Task: estimate the DFT-r2SCAN result for C₄Ca₃Mn (space group No. 12).
Answer: mean bond length between the Mn site and its 2 nearest neighbours 1.908 Å